According to PET-OMAD-S (machine-learned potential), a sheet of MgCdI4 (remark: doubtful: the cell and its end members may not have kept one structure) has a mixing energy relative to isostructural CdI2 and MgI2 sheets of 1.141 meV per atom.